Simulation summary

crystal & space group & functional & result \\
\hline
Rh7 Sr3 Zn2 & R-3m & DFT-r2SCAN & V_zz at the Zn nucleus -8.07 ×10²¹ V/m²; quadrupole asymmetry parameter for zinc 0.00; absolute value of eQV_zz/h at the zinc nucleus 23.8 MHz; highest Zn NQR frequency 7.14 MHz \\
Ba2CaMg & P4/mmm & DFT-r2SCAN & V_zz at the Ba nucleus -0.27 ×10²¹ V/m²; quadrupole asymmetry parameter for barium 0.00; absolute value of eQV_zz/h at the barium nucleus 1.52 MHz; highest Ba NQR frequency 0.758 MHz; V_zz at the Ca nucleus 0.38 ×10²¹ V/m²; quadrupole asymmetry parameter for calcium 0.00 \\
O4 Sr3 Zn1 & Cmmm & DFT-r2SCAN & V_zz at the Zn nucleus 8.59 ×10²¹ V/m²; quadrupole asymmetry parameter for zinc 0.30; absolute value of eQV_zz/h at the zinc nucleus 25.3 MHz; highest Zn NQR frequency 7.47 MHz \\
frolovite (Ca[B(OH)4]2) & - & r2SCAN+rVV10 & V_zz at the Ca nucleus -1.13 ×10²¹ V/m²; quadrupole asymmetry parameter for calcium 0.51; absolute value of eQV_zz/h at the calcium nucleus 1.12 MHz; highest Ca NQR frequency 0.233 MHz \\
Al1 H3 O3 & P2_12_12_1 & DFT-r2SCAN & V_zz at the Al nucleus 0.65 ×10²¹ V/m²; quadrupole asymmetry parameter for aluminum 0.70; absolute value of eQV_zz/h at the aluminum nucleus 2.29 MHz; highest Al NQR frequency 0.638 MHz \\
Rb3 Sb2 Sc1 & Ibam & r2SCAN+rVV10 & V_zz at the Sc nucleus -1.96 ×10²¹ V/m²; quadrupole asymmetry parameter for scandium 0.37; absolute value of eQV_zz/h at the scandium nucleus 10.4 MHz; highest Sc NQR frequency 2.20 MHz; V_zz at the Sb nucleus 5.85 ×10²¹ V/m²; quadrupole asymmetry parameter for antimony 0.30 \\
AuTa2S6 & C2/m & r2SCAN+rVV10 & V_zz at the Ta nucleus -13.3 ×10²¹ V/m²; quadrupole asymmetry parameter for tantalum 0.75; absolute value of eQV_zz/h at the tantalum nucleus 1020 MHz; highest Ta NQR frequency 205 MHz \\
Ba2Mg12In7 & P-3 & DFT-r2SCAN & V_zz at the Ba nucleus -4.06 ×10²¹ V/m²; quadrupole asymmetry parameter for barium 0.00; absolute value of eQV_zz/h at the barium nucleus 23.2 MHz; highest Ba NQR frequency 11.6 MHz \\
As1 Ge3 Te4 Y8 & R-3m & r2SCAN+rVV10 & V_zz at the Ge nucleus 0.98 ×10²¹ V/m²; quadrupole asymmetry parameter for germanium 0.34; absolute value of eQV_zz/h at the germanium nucleus 4.64 MHz; highest Ge NQR frequency 0.766 MHz; V_zz at the As nucleus 1.13 ×10²¹ V/m²; quadrupole asymmetry parameter for arsenic 0.00 \\
Al1 Sc1 Zr1 & I4mm & DFT-r2SCAN & V_zz at the Sc nucleus -0.55 ×10²¹ V/m²; quadrupole asymmetry parameter for scandium 0.00; absolute value of eQV_zz/h at the scandium nucleus 2.94 MHz; highest Sc NQR frequency 0.629 MHz; V_zz at the Zr nucleus 2.86 ×10²¹ V/m²; quadrupole asymmetry parameter for zirconium 0.00 \\
Fe2AlGe & P4/mmm & DFT-r2SCAN & V_zz at the Fe nucleus -3.86 ×10²¹ V/m²; quadrupole asymmetry parameter for iron 0.34; V_zz at the Al nucleus -1.56 ×10²¹ V/m²; quadrupole asymmetry parameter for aluminum 0.00; absolute value of eQV_zz/h at the aluminum nucleus 5.55 MHz; highest Al NQR frequency 1.66 MHz \\
Ga1 In3 Pd6 & P2_1/m & DFT-r2SCAN & V_zz at the Ga nucleus -2.72 ×10²¹ V/m²; quadrupole asymmetry parameter for gallium 0.33; absolute value of eQV_zz/h at the gallium nucleus 11.3 MHz; highest Ga NQR frequency 5.73 MHz \\
F6 Sr1 W1 & R-3 & r2SCAN+U & V_zz at the Sr nucleus -2.34 ×10²¹ V/m²; quadrupole asymmetry parameter for strontium 0.00; absolute value of eQV_zz/h at the strontium nucleus 17.2 MHz; highest Sr NQR frequency 2.87 MHz; V_zz at the W nucleus 31.5 ×10²¹ V/m²; quadrupole asymmetry parameter for tungsten 0.00 \\
Nd2 O2 Se1 & P-3m1 & DFT-r2SCAN & V_zz at the O nucleus -1.59 ×10²¹ V/m²; quadrupole asymmetry parameter for oxygen 0.00; absolute value of eQV_zz/h at the oxygen nucleus 0.987 MHz; highest O NQR frequency 0.296 MHz; V_zz at the Se nucleus 4.66 ×10²¹ V/m²; quadrupole asymmetry parameter for selenium 0.00 \\
Cu2MgO4 & I41/a & DFT-r2SCAN & V_zz at the Cu nucleus -9.51 ×10²¹ V/m²; quadrupole asymmetry parameter for copper 0.32; absolute value of eQV_zz/h at the copper nucleus 50.6 MHz; highest Cu NQR frequency 25.7 MHz; V_zz at the Mg nucleus 0.86 ×10²¹ V/m²; quadrupole asymmetry parameter for magnesium 0.00 \\
Ca3 Cu1 Pd2 & Pnma & DFT-r2SCAN & V_zz at the Cu nucleus 5.70 ×10²¹ V/m²; quadrupole asymmetry parameter for copper 0.12; absolute value of eQV_zz/h at the copper nucleus 30.3 MHz; highest Cu NQR frequency 15.2 MHz \\